At the r²SCAN level, the (211) surface of FeBe2 [Fd-3m] shows a surface energy σ of 2.98 J m-2.
At the r²SCAN level, orthorhombic LiFe2Ge [Pmmn] shows a shear modulus of 44 GPa and a Young's modulus (Y) of 113 GPa.